Task: estimate the r2SCAN meta-GGA result for Ge₂SeTe [Pmn2₁, orthorhombic].
Answer: electron effective mass m* 0.32 m_e

Q: What does GGA-PBE give for HfZrGeO6 [P3m1] (remark: doubtful)?
A: The electron effective mass m* is 1.00 m_e.

Task: estimate the GGA-PBEsol result for the calcium aluminum zirconium oxide CaAl₂ZrO₆ [P4/mmm, tetragonal].
Answer: electron effective mass m* 0.59 m_e

Q: What does PBE+D3 give for gold(I) bromide (AuBr) [P4₂/ncm, tetragonal]?
A: The electron effective mass m* is 0.61 m_e.

Q: What does vdW-DF give for the magnesium cadmium zinc oxide Mg₆CdZnO₈ [C2/m, monoclinic]?
A: The electron effective mass m* is 0.33 m_e.

Q: What does GGA-PBEsol give for the barium strontium hafnium oxide Ba₂SrHf₃O₉ [P-3m1, trigonal]?
A: The electron effective mass m* is 0.47 m_e.

Task: estimate the PBE+D3(BJ) result for AgHgAsS₃ [Cc, monoclinic] (+1% equibiaxial strain in (001)).
Answer: electron effective mass m* 0.50 m_e

Q: What does vdW-DF2 give for Cd2SSe [R3m] (+1.8% shear strain between [11-20] and [0001]) (remark: doubtful: the gap is so narrow that the bands may be inverted)?
A: The electron effective mass m* is 0.04 m_e.

Q: What does GGA-PBEsol give for BeS2 [Cccm] (+3% biaxial strain in the (001) plane)?
A: The electron effective mass m* is 0.32 m_e.

Task: estimate the GGA-PBE result for ScInN2 [P4/mmm] (-1.5% uniaxial strain along [001]).
Answer: electron effective mass m* 0.09 m_e

Q: What does GFN1-xTB (tight binding) give for willemite-II silicon nitride [I-43d, cubic] (+2.4% biaxial (111) strain at constant perpendicular cell length)?
A: The electron effective mass m* is 0.81 m_e.
Experiment gives Si3N4 (amorphous) an electron mass of 0.5 m_e (film, approximate value).

Task: estimate the r2SCAN meta-GGA result for chromium trioxide (CrO₃) [Ama2, orthorhombic] (+3% strain applied along the [100] axis) (remark: doubtful).
Answer: electron effective mass m* 4.53 m_e

Task: estimate the r2SCAN meta-GGA result for BaTi2O5 [C2] (-3.6% biaxial strain in the (100) plane).
Answer: electron effective mass m* 0.99 m_e

Task: estimate the WC result for rocksalt strontium selenide (+3% biaxial (001) strain at constant perpendicular cell length) (remark: doubtful).
Answer: electron effective mass m* 0.40 m_e

Task: estimate the GGA-PBE result for tungsten triselenide (WSe₃) [P-42₁m, tetragonal].
Answer: electron effective mass m* 3.50 m_e

Task: estimate the DFT-LDA result for SiH [P-3m1, trigonal] (-3% biaxial (0001) strain at constant perpendicular cell length).
Answer: electron effective mass m* 0.28 m_e

Task: estimate the DFT-LDA result for hafnium germanate (HfGeO₄) [Cmmm, orthorhombic] (in the HfSiO₄ lattice).
Answer: electron effective mass m* 0.40 m_e

Q: What does PW91 give for BaHfO₂S [P4/mmm, tetragonal]?
A: The electron effective mass m* is 0.40 m_e.

Task: estimate the optB88-vdW result for ScAsSe₂Te [R3m, rhombohedral].
Answer: electron effective mass m* 0.42 m_e

Q: What does LDA (VWN) give for SrZrO₂Te [P4/mmm, tetragonal]?
A: The electron effective mass m* is 0.28 m_e.

Q: What does GGA-PBEsol give for Mg2Cl3Br [P-6m2]?
A: The electron effective mass m* is 0.36 m_e.

Q: What does GGA-PBE give for barium ditelluride (BaTe₂) [I4/mcm, tetragonal] (+1% equibiaxial strain in (001))?
A: The electron effective mass m* is 0.34 m_e.

Task: estimate the GLLB-SC result for titanium dioxide (TiO₂) [Pnma, orthorhombic].
Answer: electron effective mass m* 2.53 m_e
In experiments on TiO2 (anatase, I41/amd), the electron mass is 1 m_e (smallest effective mass, slightly oxygen-deficient).

Task: estimate the GGA-PBE result for the lead tin titanium oxide Pb₂SnTiO₆ [R3m, rhombohedral].
Answer: electron effective mass m* 0.97 m_e

Task: estimate the GGA-PBEsol result for Ge₅SiN₈ [F-43m, cubic] (-3% equibiaxial strain in (001)).
Answer: electron effective mass m* 0.36 m_e

Task: estimate the DFT-LDA result for barium oxide (BaO) [P4/nmm, tetragonal] (in the PbO lattice).
Answer: electron effective mass m* 0.43 m_e
As measured, unstrained BaO (phase not stated) has an electron mass of 0.59 m_e (600 K, Hall mobility).

Q: What does vdW-DF-cx give for Mg2Cd3SeTe4 [R3m]?
A: The electron effective mass m* is 0.11 m_e.

Q: What does DFT-LDA give for GeSi₃O₈ [C2/m, monoclinic] (+1.5% equibiaxial strain in (100))?
A: The electron effective mass m* is 0.47 m_e.

Task: estimate the GGA-PBE result for cubic diamond (carbon) (-1.5% biaxial (001) strain at constant perpendicular cell length).
Answer: electron effective mass m* 0.40 m_e
Experiment gives unstrained C (diamond, Fd-3m) an electron mass of 0.386 m_e (single crystal, conductivity, time-resolved cyclotron resonance).

Task: estimate the RPBE result for Ge₂HfSiN₄O₂ [P1, triclinic].
Answer: electron effective mass m* 0.45 m_e

Task: estimate the GGA-PBEsol result for thortveitite-type In2Ge2O7 [C2/m] (-2.4% uniaxial strain along [001]).
Answer: electron effective mass m* 0.24 m_e

Q: What does GGA-PBEsol give for Ge₂HfZrO₆ [P4/mmm, tetragonal] (remark: doubtful)?
A: The electron effective mass m* is 0.27 m_e.